DFT results

According to r2SCAN with semicore states, an O atom (bonded to 1 In and 2 Ga at 1.84 to 2.09 Å) in a-InGaZnO₄ obtained at a quenching rate of 3 K ps⁻¹ (pristine, quenched model 7) (remark: such values missed their lab check; a learned potential made the glass) has an electric quadrupole coupling constant C_Q of the O-17 nucleus of 5.88 MHz.